First-principles data

potassium–vanadium neutral-atom pair in isolation, lowest electronic state found, head-on collision, by centre-of-mass energy
functional: scalar-relativistic ωB97M-V
remark: not checked against measurements
minimum interatomic separation R_min in a collision at 1000 eV: 0.4809 Å
minimum interatomic separation R_min in a collision at 3000 eV: 0.3196 Å

fluorine–hafnium neutral-atom pair in isolation, lowest electronic state found, head-on collision, by centre-of-mass energy
functional: scalar-relativistic Hartree-Fock
remark: not checked against measurements; lacks spin-orbit coupling, which matters here
minimum interatomic separation R_min in a collision at 1 eV: 1.440 Å
minimum interatomic separation R_min in a collision at 3 eV: 1.395 Å
minimum interatomic separation R_min in a collision at 10 eV: 1.286 Å
minimum interatomic separation R_min in a collision at 30 eV: 1.119 Å
minimum interatomic separation R_min in a collision at 100 eV: 0.891 Å

rubidium–cadmium neutral-atom pair in isolation, lowest electronic state found, head-on collision, by centre-of-mass energy
functional: scalar-relativistic r²SCAN
remark: not checked against measurements
minimum interatomic separation R_min in a collision at 1 eV: 2.673 Å
minimum interatomic separation R_min in a collision at 3 eV: 2.269 Å
minimum interatomic separation R_min in a collision at 10 eV: 1.835 Å
minimum interatomic separation R_min in a collision at 30 eV: 1.499 Å
minimum interatomic separation R_min in a collision at 100 eV: 1.176 Å
minimum interatomic separation R_min in a collision at 300 eV: 0.923 Å

silicon–silver neutral-atom pair in isolation, lowest electronic state found, head-on collision, by centre-of-mass energy
functional: scalar-relativistic PBE0
remark: not checked against measurements
minimum interatomic separation R_min in a collision at 1 eV: 1.799 Å
minimum interatomic separation R_min in a collision at 3 eV: 1.689 Å
minimum interatomic separation R_min in a collision at 10 eV: 1.490 Å
minimum interatomic separation R_min in a collision at 30 eV: 1.258 Å
minimum interatomic separation R_min in a collision at 100 eV: 1.004 Å
minimum interatomic separation R_min in a collision at 300 eV: 0.779 Å

an isolated pair of neutral Be and Tl atoms, lowest electronic state found, head-on collision, by centre-of-mass energy
functional: scalar-relativistic CCSD(T)
remark: not checked against measurements; lacks spin-orbit coupling, which matters here
minimum interatomic separation R_min in a collision at 1 eV: 1.940 Å
minimum interatomic separation R_min in a collision at 3 eV: 1.732 Å
minimum interatomic separation R_min in a collision at 10 eV: 1.416 Å
minimum interatomic separation R_min in a collision at 30 eV: 1.128 Å
minimum interatomic separation R_min in a collision at 100 eV: 0.845 Å
minimum interatomic separation R_min in a collision at 300 eV: 0.616 Å

an isolated pair of neutral Ga and Hg atoms, lowest electronic state found, head-on collision, by centre-of-mass energy
functional: scalar-relativistic ωB97M-V
remark: not checked against measurements
minimum interatomic separation R_min in a collision at 1 eV: 2.163 Å
minimum interatomic separation R_min in a collision at 3 eV: 1.953 Å
minimum interatomic separation R_min in a collision at 10 eV: 1.687 Å
minimum interatomic separation R_min in a collision at 30 eV: 1.435 Å
minimum interatomic separation R_min in a collision at 100 eV: 1.162 Å
minimum interatomic separation R_min in a collision at 300 eV: 0.919 Å

an isolated pair of neutral Ar and Xe atoms, lowest electronic state found, head-on collision, by centre-of-mass energy
functional: scalar-relativistic CCSD(T)
remark: the same calculation in r2SCAN missed its lab check on noble gases' repulsion below 80 eV
minimum interatomic separation R_min in a collision at 1000 eV: 0.603 Å
minimum interatomic separation R_min in a collision at 3000 eV: 0.4069 Å

yttrium–lutetium neutral-atom pair in isolation, lowest electronic state found, head-on collision, by centre-of-mass energy
functional: scalar-relativistic CCSD(T)
remark: not checked against measurements
minimum interatomic separation R_min in a collision at 1 eV: 2.199 Å
minimum interatomic separation R_min in a collision at 3 eV: 2.001 Å
minimum interatomic separation R_min in a collision at 10 eV: 1.742 Å
minimum interatomic separation R_min in a collision at 30 eV: 1.471 Å
minimum interatomic separation R_min in a collision at 100 eV: 1.178 Å
minimum interatomic separation R_min in a collision at 300 eV: 0.932 Å

magnesium–arsenic neutral-atom pair in isolation, lowest electronic state found, head-on collision, by centre-of-mass energy
functional: scalar-relativistic r²SCAN
remark: not checked against measurements
minimum interatomic separation R_min in a collision at 1 eV: 1.935 Å
minimum interatomic separation R_min in a collision at 3 eV: 1.778 Å
minimum interatomic separation R_min in a collision at 10 eV: 1.515 Å
minimum interatomic separation R_min in a collision at 30 eV: 1.202 Å
minimum interatomic separation R_min in a collision at 100 eV: 0.902 Å
minimum interatomic separation R_min in a collision at 300 eV: 0.684 Å

nitrogen–neon neutral-atom pair in isolation, lowest electronic state found, head-on collision, by centre-of-mass energy
functional: scalar-relativistic r²SCAN
remark: not checked against measurements
minimum interatomic separation R_min in a collision at 1000 eV: 0.264 Å
minimum interatomic separation R_min in a collision at 3000 eV: 0.1447 Å

calcium–molybdenum neutral-atom pair in isolation, lowest electronic state found, head-on collision, by centre-of-mass energy
functional: scalar-relativistic ωB97M-V
remark: not checked against measurements
minimum interatomic separation R_min in a collision at 1000 eV: 0.571 Å
minimum interatomic separation R_min in a collision at 3000 eV: 0.3907 Å

magnesium–manganese neutral-atom pair in isolation, lowest electronic state found, head-on collision, by centre-of-mass energy
functional: scalar-relativistic LDA
remark: not checked against measurements
minimum interatomic separation R_min in a collision at 1 eV: 2.052 Å
minimum interatomic separation R_min in a collision at 3 eV: 1.775 Å
minimum interatomic separation R_min in a collision at 10 eV: 1.420 Å
minimum interatomic separation R_min in a collision at 30 eV: 1.149 Å
minimum interatomic separation R_min in a collision at 100 eV: 0.881 Å
minimum interatomic separation R_min in a collision at 300 eV: 0.633 Å

gallium–ruthenium neutral-atom pair in isolation, lowest electronic state found, head-on collision, by centre-of-mass energy
functional: scalar-relativistic Hartree-Fock
remark: not checked against measurements
minimum interatomic separation R_min in a collision at 1 eV: 2.081 Å
minimum interatomic separation R_min in a collision at 3 eV: 1.878 Å
minimum interatomic separation R_min in a collision at 10 eV: 1.623 Å
minimum interatomic separation R_min in a collision at 30 eV: 1.372 Å
minimum interatomic separation R_min in a collision at 100 eV: 1.089 Å
minimum interatomic separation R_min in a collision at 300 eV: 0.843 Å

palladium–lutetium neutral-atom pair in isolation, lowest electronic state found, head-on collision, by centre-of-mass energy
functional: scalar-relativistic LDA
remark: not checked against measurements
minimum interatomic separation R_min in a collision at 1000 eV: 0.712 Å
minimum interatomic separation R_min in a collision at 3000 eV: 0.527 Å

sodium–tin neutral-atom pair in isolation, lowest electronic state found, head-on collision, by centre-of-mass energy
functional: scalar-relativistic r²SCAN
remark: not checked against measurements
minimum interatomic separation R_min in a collision at 1000 eV: 0.511 Å
minimum interatomic separation R_min in a collision at 3000 eV: 0.3408 Å

germanium–cadmium neutral-atom pair in isolation, lowest electronic state found, head-on collision, by centre-of-mass energy
functional: scalar-relativistic PBE0
remark: not checked against measurements
minimum interatomic separation R_min in a collision at 1000 eV: 0.636 Å
minimum interatomic separation R_min in a collision at 3000 eV: 0.4585 Å

xenon–platinum neutral-atom pair in isolation, lowest electronic state found, head-on collision, by centre-of-mass energy
functional: scalar-relativistic r²SCAN
remark: not checked against measurements; lacks spin-orbit coupling, which matters here
minimum interatomic separation R_min in a collision at 1 eV: 2.075 Å
minimum interatomic separation R_min in a collision at 3 eV: 1.955 Å
minimum interatomic separation R_min in a collision at 10 eV: 1.762 Å
minimum interatomic separation R_min in a collision at 30 eV: 1.540 Å
minimum interatomic separation R_min in a collision at 100 eV: 1.274 Å

aluminum–tellurium neutral-atom pair in isolation, lowest electronic state found, head-on collision, by centre-of-mass energy
functional: scalar-relativistic Hartree-Fock
remark: not checked against measurements
minimum interatomic separation R_min in a collision at 1000 eV: 0.546 Å
minimum interatomic separation R_min in a collision at 3000 eV: 0.3672 Å

germanium–xenon neutral-atom pair in isolation, lowest electronic state found, head-on collision, by centre-of-mass energy
functional: scalar-relativistic MP2
remark: not checked against measurements
minimum interatomic separation R_min in a collision at 1 eV: 2.374 Å
minimum interatomic separation R_min in a collision at 3 eV: 2.117 Å
minimum interatomic separation R_min in a collision at 10 eV: 1.802 Å
minimum interatomic separation R_min in a collision at 30 eV: 1.501 Å
minimum interatomic separation R_min in a collision at 100 eV: 1.173 Å
minimum interatomic separation R_min in a collision at 300 eV: 0.911 Å

cobalt–osmium neutral-atom pair in isolation, lowest electronic state found, head-on collision, by centre-of-mass energy
functional: scalar-relativistic CCSD(T)
remark: not checked against measurements; lacks spin-orbit coupling, which matters here; less sure, as one determinant describes the pair poorly
minimum interatomic separation R_min in a collision at 1 eV: 1.731 Å
minimum interatomic separation R_min in a collision at 3 eV: 1.651 Å

cesium–hafnium neutral-atom pair in isolation, lowest electronic state found, head-on collision, by centre-of-mass energy
functional: scalar-relativistic CCSD(T)
remark: not checked against measurements; lacks spin-orbit coupling, which matters here; less sure, as one determinant describes the pair poorly
minimum interatomic separation R_min in a collision at 3 eV: 2.258 Å

sulfur–lanthanum neutral-atom pair in isolation, lowest electronic state found, head-on collision, by centre-of-mass energy
functional: scalar-relativistic r²SCAN
remark: not checked against measurements; r2SCAN's free La atom has a configuration that isn't the lowest in CCSD(T)
minimum interatomic separation R_min in a collision at 1 eV: 1.774 Å
minimum interatomic separation R_min in a collision at 3 eV: 1.722 Å
minimum interatomic separation R_min in a collision at 10 eV: 1.595 Å
minimum interatomic separation R_min in a collision at 30 eV: 1.397 Å
minimum interatomic separation R_min in a collision at 100 eV: 1.119 Å

an isolated pair of neutral N and Ru atoms, lowest electronic state found, head-on collision, by centre-of-mass energy
functional: scalar-relativistic MP2
remark: not checked against measurements
minimum interatomic separation R_min in a collision at 1000 eV: 0.4236 Å
minimum interatomic separation R_min in a collision at 3000 eV: 0.2755 Å

an isolated pair of neutral K and Ag atoms, lowest electronic state found, head-on collision, by centre-of-mass energy
functional: scalar-relativistic Hartree-Fock
remark: not checked against measurements
minimum interatomic separation R_min in a collision at 1 eV: 2.332 Å
minimum interatomic separation R_min in a collision at 3 eV: 2.039 Å
minimum interatomic separation R_min in a collision at 10 eV: 1.682 Å
minimum interatomic separation R_min in a collision at 30 eV: 1.375 Å
minimum interatomic separation R_min in a collision at 100 eV: 1.061 Å
minimum interatomic separation R_min in a collision at 300 eV: 0.816 Å